Calculated properties

crystal; symmetry; case; experiment; functional; remark; result
Ru3Pd3Al5Ga; Cmm2; -; -; PET-OMAD-S (machine-learned potential); -; "Hill-averaged shear modulus GH 88.21 GPa; E_VRH 227.1 GPa; frequency of the highest optical mode at Γ in the computed cell 380.1 cm⁻¹; RuPdGa2–RuPdAl2 mixing energy (P4/mmm endmembers as reference) -1.689 meV/atom; Poisson's ratio (Voigt–Reuss–Hill average) 0.287; vL (polycrystal) 5.911 km/s"
Hf2NbS3Te3; P3m1; antimony at the tellurium position (site 2 of 3), on 1 of 12 sublattice sites; -; OFR2; -; electronic density of states near the Fermi level (within about 0.4 eV) 0.442 states/eV per atom
Zn3CuSn3SiP8; C2; -; -; PET-MAD-S 1.6 (machine-learned potential); -; cell volume per atom 21.3 Å^3/atom
MnS2 (manganese disulphide); -; phosphorus at the sulfur position in a sheet, on 1 of 24 sublattice sites; -; r²SCAN; -; work function 6.05 eV
Ti2Co7; Fmmm; -; -; PBEsol; -; formation energy from the elements -0.20 eV per atom
YCo2Ge2; Cmme; Zn substituting for Co (5-fold site), 1 in 12; -; PBEsol; -; electronic density of states near the Fermi level (within about 0.4 eV) 0.667 states/eV per atom
La3AgAl3Ge2 (10-10); P-62m; 18.9 Å thick; -; LDA; doubtful: it includes the strain energy of another functional's geometry; surface energy σ 1.09 J/m^2
Ba2IrZnO6; Fm-3m; sulfur at the oxygen position, 4.17% S-doped; -; r²SCAN; not the ground state; "M_tot per cell 11.98 Bohr magnetons; highest spin magnetic moment among all atomic sites 1.302 Bohr magnetons"
Y2HfP3; P-3m1; Ti substituting for Y, 1 in 8; -; HSE06; doubtful: it includes the strain energy of another functional's geometry; energy of substitution 2.15 eV
Ti3Se2; I4/mmm; 2D sheet, layer number N = 1; -; rVV10; -; electronic density of states near the Fermi level (within about 0.2 eV) 0.517 states/eV per atom
Cd4MnS4Se; I-4; -; -; PBEsol; -; lowest Γ-point phonon frequency excluding acoustic modes (imaginary reported as negative) 51.92 cm⁻¹
BiSb7O12; P1; -; -; PBEsol; -; calculated band gap 2.14 eV
TlBC4N4 (thallium tetracyanoborate); C2/c; neutral nitrogen-on-boron antisite, 40-atom simulation cell; -; PBE0; -; "calculated widest DOS gap near the Fermi level EF 4.547 eV; calculated E_gap (HOMO-LUMO) 4.547 eV"
GaSb (gallium(III) antimonide); P42/mnm; -; -; r²SCAN; -; "average distance from each atom to its closest neighbor 2.643 Å; unit-cell edge length a 7.496 Å; c 4.342 Å; average bond length from Sb to its 4 closest atoms 2.663 Å"
In2Ga3PAs4; Imm2; -; -; HSEsol; -; conduction-band effective mass 0.05 m0
InGa2Te2Se; Cm; sheet, 1 layer; -; r²SCAN; doubtful: it includes the strain energy of another functional's geometry; formation energy from the elements -0.49 eV per atom
Sr2SnS3 (110); C2/c; 10.8 Å thick; -; PBEsol+D3(BJ); -; electron affinity (EA) 2.02 eV
Ga3Al2As5; Cm; -; Al0.40Ga0.60As (alloy, F-43m): band gap 1.92 eV (film, 296 K, band-edge photoluminescence peak energy, composition by AES); evGW0@PBEsol; -; "calculated widest DOS gap near the Fermi level EF 1.659 eV; calculated E_gap (HOMO-LUMO) 1.659 eV"
Co2AgCu2; P3m1; -; -; PBEsol+DMFT; -; "largest long-lived d-shell local moment in the paramagnetic state 1.189 Bohr magnetons; maximum instantaneous local moment of a d shell 1.740 Bohr magnetons"
CoPt3CuNi3; C2; -; -; HSE06; -; calculated band gap 0.00 eV
Pd4AuSnAs2; Immm; -; -; PBEsol; -; cell volume per atom 16.8 Å^3/atom
InScN2 (010); Pmc21; 6.1 Å thick; -; r²SCAN; -; electron affinity (EA) 3.86 eV
Nb2WMo4; R3m; Cr substituting for Mo (next to 4 Mo and 4 Nb), 1 in 16; -; r²SCAN; -; "unit-cell edge length a 4.500 Å; c 19.31 Å; mean distance between the dopant and its 8 nearest neighbours 2.724 Å; per-atom volume change ΔV/V0 -0.784 %"
Mg3PtPd; -; film with its surfaces parallel to the (001) planes, approximately 9 Å in thickness, {110}-oriented in the parent tetragonal frame, zinc in place of the outermost magnesium; -; PBEsol; -; work function 4.71 eV
RbLiZnO2; C2/m; indium at the zinc position, on 1 of 6 sublattice sites; -; PET-OMat-S (machine-learned potential); -; energy of substitution 1.21 eV
Sc4N2Se3; C2/m; (010) surface, 7.3 Å film; -; LDA; -; electron affinity (EA) 3.75 eV
AgCu; P4/mmm; -; -; r²SCAN; -; cell volume per atom 14.4 Å^3/atom
NbSe2 (niobium(IV) selenide); P63/mmc; bromine at the selenium position (site 2 of 2), on 1 of 32 sublattice sites; -; MS0; doubtful: it includes the strain energy of another functional's geometry; energy of substitution -0.60 eV
ZrFe3Ge2; P63/mmc; -; -; mBEEF; -; "electronic density of states near the Fermi level (within about 0.4 eV) 0.671 states/eV per atom; spin polarisation of the electronic states near the Fermi level -16.16 %; highest spin magnetic moment among all atomic sites 2.763 Bohr magnetons"
ScGe (scandium monogermanide); Pnma; neutral interstitial germanium, 32-atom simulation cell; -; HSE06; -; electronic density of states near the Fermi level (within about 0.4 eV) 0.383 states/eV per atom
TiMoN2; P-3m1; -; -; r²SCAN; -; formation energy from the elements -1.15 eV per atom
InGa3As3Sb; R3m; tin at the gallium position (site 1 of 3), on 1 of 12 sublattice sites; -; r²SCAN; -; "unit-cell edge length a 4.202 Å; c 41.27 Å; mean distance between the dopant and its 4 nearest neighbours 2.713 Å; per-atom volume change ΔV/V0 2.350 %"